crystal	space group	functional	imaginary part of the interband dielectric function averaged over 800–2500 nm	volume-normalized absorption cross-section of a small spherical particle in water, averaged over λ = 700–1350 nm [μm² per μm³]	volume-normalized absorption cross-section of a small spherical particle in water, averaged over λ = 400–700 nm [μm² per μm³]
Cu1 Nb1 Ti1	P4/nmm	r²SCAN	38.3	3.8	12.7
In1 Ni2 Sc2	P4/mbm	r2SCAN+rVV10	44.4	4.9	16.6
B6 Nb2 Ti3	Cmmm	r²SCAN	23.9	5.8	11.7
TmPtGe2	Immm	r²SCAN	21.3	5.9	12.2
C1 Nb3	Pmmn	r²SCAN	37.9	4.0	10.9
Ag1 Pr1 Sb2	P4/nmm	r²SCAN	15.9	6.7	14.1
Fe4 Ni5	I4/mmm	r²SCAN	24.1	5.0	11.9
Cu2 Si2 Y1	I4/mmm	r²SCAN	19.6	6.3	14.9